DFT results

individual Ti atom on an uncovered ZrN(100) substrate | r²SCAN+rVV10 (remark: this method missed its lab check on metal adatoms; the program warned about an electronic state) | adatom binding energy relative to the free atom (negative = bound) -3.137 eV